Computed values

Calculations on Co₃O₂(BO₃) (Pbam) with r2SCAN+U shifted to the HSE06 gap yield an onset of direct absorption at 1 per μm of 3.17 eV, a calculated onset above band gap of 0.37 eV, an onset of direct absorption at 10 per μm of 3.44 eV, a direct absorption at 589 nm of 0.00 per μm and an efficiency of an ideal solar cell 0.5 μm thick by direct absorption of 2.8 %.

Calculations on NbPtGa (P6̄m2) with r2SCAN meta-GGA yield a states at the Fermi level of 0.55 per eV per atom.

Calculations on Sr₃CaMnO₆ (R3̄c) with r2SCAN+U yield a mean Bader charge (Sr) of 1.58 e, a mean Bader charge (Ca) of 1.50 e, a mean Bader charge (Mn) of 1.92 e and a mean Bader charge (O) of -1.36 e.

Calculations on Cs2K3NaBr6 (C2/m) with r2SCAN+rVV10 yield an energy above hull of 52 meV/atom, a cohesive energy of 3.12 eV/atom and a density of 3.26 g/cm³.